## Hf$_2$Zr$_2$N$_3$ in No. 160, $\mathrm{Vac_{Zr}}$[0] center (site 2 of 2), 28-atom supercell
PBEsol results
near-Fermi-level density of states (DOS, window half-width ≈ 0.4 eV): 0.451 states/eV per atom

## NbSi$_3$C$_4$ in No. 160
rev-vdW-DF2 results
remark: doubtful: the average over energy may be far from the value at the Fermi level itself, and can even change the other way
near-Fermi-level density of states (DOS, window half-width ≈ 0.4 eV): 0.289 states/eV per atom

## orthorhombic platinum monosilicide, $\mathrm{Sb_{Si}}$ center, doped with 25% antimony
PBE results
near-Fermi-level density of states (DOS, window half-width ≈ 0.4 eV): 0.322 states/eV per atom

## Si5C3 in Pm, neutral C vacancy (site 2 of 3), 32-atom cell
PBEsol+D3(BJ) results
near-Fermi-level density of states (DOS, window half-width ≈ 0.4 eV): 0.152 states/eV per atom

## TiN in I4/mmm, neutral N interstitial, under -1% of biaxial strain in the (001) plane, 32-atom cell
PBEsol results
near-Fermi-level density of states (DOS, window half-width ≈ 0.4 eV): 0.368 states/eV per atom

## Hf$_2$Ti$_2$CN$_3$ in No. 160, $\mathrm{Zr_{Hf}}$ center (next to 6 N), doped with 12.5% zirconium
PBEsol results
near-Fermi-level density of states (DOS, window half-width ≈ 0.4 eV): 0.337 states/eV per atom

## HfTi3N4 in Cmmm
revPBE results
near-Fermi-level density of states (DOS, window half-width ≈ 0.4 eV): 0.418 states/eV per atom

## Ti$_4$CN$_3$ in No. 221, $\mathrm{Nb_{Ti}}$ center (next to 6 N), doped with 25% niobium
PW91 results
near-Fermi-level density of states (DOS, window half-width ≈ 0.4 eV): 0.372 states/eV per atom